Calculated properties

ZrGe2N4 in R3m, -1.5% uniaxial strain along [0001]
functional: PBEsol
volume: 11.2 Å³/atom

lutetium yttrium aluminum oxide (LuYAl2O6) in #225
functional: r2SCAN
formation energy: -3.43 eV/atom